Q: What does r2SCAN+rVV10 give for K₃IBrCl (P2₁/m)?
A: The E_hull is 31 meV per atom, the cohesive energy Ec is 3.13 eV atom⁻¹, the density ρ is 2.72 g/cm³ and the formation energy E_f calculated with spin–orbit coupling (SOC) is -1.950 eV atom⁻¹.

Q: What does r2SCAN give for Ti₈CaSr₇O₂₄ (Pm-3m)?
A: The E_hull is 9 meV per atom, the cohesive energy Ec is 6.45 eV atom⁻¹ and the density ρ is 4.97 g/cm³.